DFT results

A15 GeMo₃ (space group Pm3̄n, #223)
functional: DFT (PBEsol)
D(EF): 0.407 states/eV per atom

BFeN₂ (space group P6̄m2, #187)
functional: DFT-LDA
remark: doubtful: it relaxed to a cell whose proportions differ from the given one's by over 8%
D(EF): 0.406 states/eV per atom
avg. Fermi velocity vF: 3.300 10⁵ m/s

HgMoTa₂ (space group Fm3̄m, #225)
functional: DFT (PBE)
remark: doubtful
D(EF): 0.237 states/eV per atom
avg. Fermi velocity vF: 2.349 10⁵ m/s

simple cubic Bi (space group Pm3̄m, #221)
functional: DFT (PBEsol)
D(EF): 0.556 states/eV per atom
avg. Fermi velocity vF: 17.06 10⁵ m/s
GH: 17.66 GPa
VRH Young's modulus: 47.74 GPa
c11: 137.6 GPa
c12: 11.59 GPa
lab value: Bi (R-3m): shear modulus = 12 GPa, Young's modulus = 31.7 GPa (298 K)

AuAg2In (space group P3m1), +2.4% biaxial strain in the (11-20) plane, other dimensions held
functional: DFT (PBE)
remark: doubtful
D(EF): 0.295 states/eV per atom
avg. Fermi velocity vF: 9.314 10⁵ m/s
strain energy per atom: 10.43 meV per atom

MnW (space group Cmmm, #65)
functional: vdW-DF-cx
D(EF): 0.849 states/eV per atom
avg. Fermi velocity vF: 4.531 10⁵ m/s
DOS spin polarization near EF: 39.11 %
largest local spin magnetic moment μ_spin: 1.411 μB

Cl₆Rb₂Ta (space group Fm3̄m, #225)
functional: r2SCAN meta-GGA
D(EF): 1.193 states/eV per atom
GH: 7.86 GPa
VRH Young's modulus: 20.04 GPa
c11: 22.00 GPa
c12: 11.24 GPa
c44: 10.14 GPa

NTi
functional: DFT (PBE)
D(EF): 0.411 states/eV per atom
avg. Fermi velocity vF: 7.290 10⁵ m/s

Fe₃NiP (space group Pm3̄m, #221)
functional: DFT-LDA
D(EF): 1.554 states/eV per atom
DOS spin polarization near EF: -78.94 %
largest local spin magnetic moment μ_spin: 1.492 μB

Zr2Nb3C2N3 (space group Cm), +4.5% uniaxial strain along [100]
functional: r2SCAN meta-GGA
D(EF): 0.365 states/eV per atom

InBNSb (space group P3m1), +1.5% biaxial strain in the (11-20) plane
functional: r2SCAN meta-GGA
D(EF): 0.144 states/eV per atom

CuNiV (space group Imm2, #44), +3% uniaxial deformation along [001], cell otherwise fixed
functional: DFT-LDA
D(EF): 0.706 states/eV per atom
avg. Fermi velocity vF: 3.430 10⁵ m/s
strain energy per atom: 11.62 meV per atom
uniaxial stress σ (positive in tension): 10.66 GPa

GeScGaSe4 (space group I-4m2)
functional: DFT (PBEsol)
D(EF): 0.314 states/eV per atom

AgAuCd₂ (space group Pmm2, #25)
functional: r2SCAN meta-GGA
D(EF): 0.241 states/eV per atom
avg. Fermi velocity vF: 14.07 10⁵ m/s

O₂Sb (space group Fm3̄m, #225), lattice fixed to that of BiO₂
functional: DFT (PBE)
D(EF): 0.648 states/eV per atom
avg. Fermi velocity vF: 3.015 10⁵ m/s

La₂NiS₆Zn (space group R3̄, #148), pressure: 2 GPa
functional: BLYP
D(EF): 0.385 states/eV per atom

AsBrInTl (space group Fmmm, #69), (100)-plane biaxial strain: +2%
functional: DFT (PBEsol)
D(EF): 0.174 states/eV per atom
strain energy per atom: 1.900 meV per atom
⟨σ∥⟩ (tension positive): 0.733 GPa

Ta2MoCd (space group Fm-3m)
functional: DFT (PBEsol)
remark: doubtful
D(EF): 0.202 states/eV per atom

Br₄FeMn, atomically thin sheet, ΔL/L0 = +4% along the in-plane direction orthogonal to a shortest lattice vector, other dimensions clamped
functional: DFT (PBEsol)
D(EF): 0.867 states/eV per atom
DOS spin polarization near EF: -100 %
largest local spin magnetic moment μ_spin: 4.360 μB
strain energy per atom: 6.551 meV per atom
uniaxial membrane stress (negative in compression): 1.270 N/m

AgCuTi₂ (space group P4mm, #99), (001)-plane biaxial strain: +1.5%
functional: DFT (PBE)
D(EF): 0.619 states/eV per atom
avg. Fermi velocity vF: 3.565 10⁵ m/s
strain energy per atom: 2.995 meV per atom
⟨σ∥⟩ (tension positive): 1.956 GPa

AsGaNSb (space group I2₁2₁2₁, #24)
functional: DFT (PBEsol)
D(EF): 0.173 states/eV per atom

AlRh (space group P6̄m2, #187)
functional: r²SCAN+rVV10
D(EF): 0.690 states/eV per atom
avg. Fermi velocity vF: 5.237 10⁵ m/s

PbSZr (space group P4/nmm, #129), pressure: 0.5 GPa
functional: optB88-vdW
remark: doubtful
D(EF): 0.368 states/eV per atom

In5Ga3 (space group C2/m)
functional: DFT-LDA
D(EF): 0.400 states/eV per atom

tetragonal WSi2 (space group I4/mmm)
functional: DFT (PBEsol)
D(EF): 0.075 states/eV per atom

O₄RuV (space group Cmmm, #65), [001] axis strained uniaxially by -1.2%
functional: vdW-DF-cx
D(EF): 0.574 states/eV per atom
strain energy per atom: 0.846 meV per atom
uniaxial stress σ (positive in tension): -2.982 GPa

BaNb₂O₆Sr (space group P4/mmm, #123), (001)-plane biaxial strain: -0.75%
functional: DFT (PBE)
D(EF): 0.253 states/eV per atom

ordered Sn₀.₅Ge₀.₅ (space group P6₃mc, #186)
functional: revTPSS
D(EF): 0.021 states/eV per atom
relative energy E_rel (reference: C2/m structure): 18.77 meV per atom

TaZn2 (space group Fd-3m), -1% uniaxial strain along [111]
functional: LDA (VWN)
D(EF): 0.388 states/eV per atom

Al₂COZr₄ (space group P3̄m1, #164)
functional: DFT (PBEsol)
D(EF): 0.437 states/eV per atom

IrTe2 (space group P-3m1)
functional: DFT-LDA
D(EF): 0.570 states/eV per atom
avg. Fermi velocity vF: 6.050 10⁵ m/s

MoReS₂Se₂ (space group P6̄m2, #187), pressure: 6 GPa
functional: PBE+D3(BJ)
remark: doubtful: the cells may be in different spin or electronic states, so their differences needn't come from the stated change
D(EF): 0.737 states/eV per atom